| formula | space group | system | functional | remark | work function [eV] |
|---|---|---|---|---|---|
| In2Te | - | (110) film, about 12 Å thick, with gold in place of the outermost indium | HISS | doubtful | 4.44 |
| Hf2WTiO8 | Imm2 | (100) surface, 10.0 Å film | MS1 | - | 4.37 |
| tetragonal V5Se4 | I4/m | (101)-oriented surface, film thickness 12.3 Å | OFR2 | doubtful: the cells may differ in a second way, such as a distortion that only some of them made, so their differences needn't come from the stated change | 3.91 |
| Ca2Pd2Bi | P4/mbm | (100) surface, 11.6 Å film | r2SCAN meta-GGA | - | 2.86 |